Mg3La2YAg3 [Amm2] was studied in r²SCAN (remark: doubtful), where its energy of mixing from MgLaAg and MgYAg in the P-62m structure equals 8.174 meV/atom.